DFT results

Q: What does r2SCAN-D4//ωB97X-D3(BJ) give for the gas-phase dissociative electron attachment e⁻ + Pt(MeCp) → Pt + MeCp⁻ (remark: not checked against measurements; a ground state's spin is unsure)?
A: The thermochemical onset at 0 K is 1.41 eV.

Q: What does B2GP-PLYP-D3(BJ)//ωB97X-D3(BJ) give for the gas-phase dissociative electron attachment e⁻ + Ge(vinyl)4 → Ge(vinyl)3 + C2H3⁻ (remark: not checked against measurements)?
A: The thermochemical onset at 0 K is 3.10 eV.

Task: estimate the CCSD(T)//ωB97X-D3(BJ) result for the gas-phase dissociative ionization e⁻ + CH2NMe2 → NMe2 + CH2⁺ + 2 e⁻ (parent molecule: dimethylaminomethyl radical) (remark: not checked against measurements).
Answer: thermochemical onset at 0 K 14.42 eV

Task: estimate the ωB97M-V//ωB97X-D3(BJ) result for the gas-phase dissociative electron attachment e⁻ + TMDSO → (CH3)2SiHOSi(CH3)2⁻ + H (parent molecule: 1,1,3,3-tetramethyldisiloxane) (remark: not checked against measurements).
Answer: thermochemical onset at 0 K 2.89 eV

Task: estimate the PBE0-D3(BJ)//ωB97X-D3(BJ) result for the Pt⁻ + I channel of DEA to gaseous PtI (remark: not checked against measurements; includes a large, rough spin-orbit shift).
Answer: thermochemical onset at 0 K 0.69 eV

Q: What does PBE0-D3(BJ)//ωB97X-D3(BJ) give for the gas-phase dissociative ionization e⁻ + In(SiMe3)Cl2 → InCl2 + SiMe3⁺ + 2 e⁻ (remark: not checked against measurements)?
A: The thermochemical onset at 0 K is 8.99 eV.

Task: estimate the r2SCAN-D4//ωB97X-D3(BJ) result for the gas-phase dissociative ionization e⁻ + ScCl2(OMe) → ScCl2 + OCH3⁺ (rearranged) + 2 e⁻ (remark: not checked against measurements).
Answer: thermochemical onset at 0 K 12.43 eV

Q: What does ωB97M-V//ωB97X-D3(BJ) give for the ion-pair process e⁻ + Si(CF3)F2 → [SiF2]⁻ + [CF3]⁺ + e⁻ (gas phase) (remark: not checked against measurements)?
A: The thermochemical onset at 0 K is 10.01 eV.

Q: What does B2GP-PLYP-D3(BJ)//ωB97X-D3(BJ) give for the gas-phase dissociative ionization e⁻ + WCpH → WCp + H⁺ + 2 e⁻ (remark: not checked against measurements; a ground state's spin is unsure; a structure keeps a stray imaginary mode)?
A: The thermochemical onset at 0 K is 17.10 eV.

Task: estimate the CCSD(T)//ωB97X-D3(BJ) result for the reaction CHFCl2(g) + e⁻ → CHFCl⁻(g) + Cl(g) (remark: not checked against measurements).
Answer: thermochemical onset at 0 K 2.26 eV

Task: estimate the PBE0-D3(BJ)//ωB97X-D3(BJ) result for the gas-phase electron-impact dissociative ionization Mo(NH3) + e⁻ → NH3⁺ + Mo + 2e⁻ (remark: not checked against measurements; a ground state's spin is unsure).
Answer: thermochemical onset at 0 K 10.26 eV

Q: What does ωB97M-V//ωB97X-D3(BJ) give for the gas-phase dissociative ionization e⁻ + Ta(OMe)4 → Ta(OMe)3⁺ + OCH3 + 2 e⁻ (remark: not checked against measurements)?
A: The thermochemical onset at 0 K is 9.52 eV.